Computed values

| formula | symmetry | functional | result |
|---|---|---|---|
| orthorhombic Ba₃Zn₉Al₂ | Immm | r²SCAN | colour CIELAB (L*) 82; colour CIELAB (a*) 2; colour CIELAB (b*) 0.00; colour CIELAB (C*) 2 |
| trigonal RbCd(SO₄)₂ | P-3 | r²SCAN | energy of formation -1.51 eV per atom |
| tetragonal K₄MgF₅ | I4/m | r²SCAN | nearest neighbours (Mg–F) 1.99 Å; nearest neighbours (K–F) 2.70 Å |
| orthorhombic Y₃Ag₄Sn₂Si₂ | Immm | r²SCAN | volume 21.3 Å³ per atom |
| hexagonal Ca₂AsP | P-6m2 | r2SCAN+rVV10 shifted to the HSE06 gap | refractive index at 589 nm (across c) 2.79; refractive index at 589 nm (along c) 5.00 |
| C17H13N3O2S | P-1 | HSE06 | theoretical band gap 3.28 eV |
| tetragonal ZrPd₁₄Ag | P4/mmm | r²SCAN | permittivity at 633 nm (ε1) -12; permittivity at 633 nm (ε2) 20 |
| tetragonal Li₃WRh₄ | I4/mmm | r²SCAN | energy of formation -0.22 eV per atom |
| rhombohedral BaSr(SeO₄)₂ | R-3 | HSE06 | theoretical band gap 6.06 eV |
| hexagonal Rb₂NaP | P6₃/mmc | r2SCAN+rVV10 | mean electron mass 0.19 electron masses |
| orthorhombic Ti₁₂PtSn₃ | Pmmm | r²SCAN | states at the Fermi level 0.76 per eV per atom |
| orthorhombic NiRhGe₂ | Pmn2₁ | r²SCAN | states at the Fermi level 0.30 per eV per atom |
| orthorhombic Nd₃TaO₇ | Cmcm | r²SCAN | mean electron mass 1.90 electron masses |
| YMnInSe3 | P21/m | r²SCAN | mean spins with what they induce (Mn) 4.82 μB |
| orthorhombic PuO₂(NO₃) | Imm2 | r2SCAN+rVV10 | field gradient Vzz (N) -1.70 ×10²¹ V/m²; field gradient's asymmetry (N) 0.24; quadrupole coupling size (N) 0.842 MHz; highest NQR line (N) 0.682 MHz |
| triclinic Sr₄PdIr₂O₉ | P1 | r2SCAN shifted to the HSE06 gap | theoretical onset above band gap 0.04 eV; onset of direct absorption at 10 per μm 2.87 eV; direct absorption at 589 nm 5.0 per μm; efficiency of an ideal solar cell 0.5 μm thick by direct absorption 28.5 % |
| monoclinic Ca₂Y₃Te₆ | C2/m | r2SCAN+rVV10 | mean Bader basin volume (Ca) 14.5 Å³; mean Bader basin volume (Y) 16.7 Å³; mean Bader basin volume (Te) 46.3 Å³ |
| monoclinic SrMgP₃O₂N₅ | P2₁/c | HSE06 | theoretical band gap 5.62 eV |
| tetragonal Hf₂Ni₃PdAl₂ | P-4m2 | r²SCAN | density 9.96 g/cm³ |
| monoclinic Pd₂Zn₃Al₂ | C2/m | r²SCAN | bulk modulus 138 GPa |
| tetragonal Sr₃Sn₄Sb | I4/mcm | r²SCAN | nearest neighbours (Sn–Sn) 2.96 Å; nearest neighbours (Sr–Sb) 3.20 Å |
| cubic VRe | Pm-3m | r²SCAN | mean Bader charge (V) 1.06 e; mean Bader charge (Re) -1.06 e |
| tetragonal Pd₂CuIn | P4/mmm | r²SCAN | field gradient Vzz (Pd) -6.12 ×10²¹ V/m²; field gradient's asymmetry (Pd) 0.84; quadrupole coupling size (Pd) 97.7 MHz; highest NQR line (Pd) 26.5 MHz; field gradient Vzz (Cu) -2.84 ×10²¹ V/m²; field gradient's asymmetry (Cu) 0.00 |
| orthorhombic Y₃Rh₄In₄ | Immm | r²SCAN | volume 21.1 Å³ per atom |